Simulation summary

Calculations on the gas-phase dissociative electron attachment e⁻ + AuMe(CO) → Au(CO) + CH3⁻ with r2SCAN-D4//ωB97X-D3(BJ) (remark: not checked against measurements) yield a thermodynamic energy threshold E_thr at 0 K of 3.43 eV. Calculations on the reaction Al* + 3 F* + HBr(g) → Al vacancy + AlF2Br(g) + HF(g) at a top Al atom (originally bonded to 5 F) on five-coordinate site of α-AlF3(01-12) (1.92 nm² supercell) with r2SCAN+rVV10 (remark: this method missed its lab check on which materials etch) yield an energy of the overall reaction per atom removed of 5.91 eV.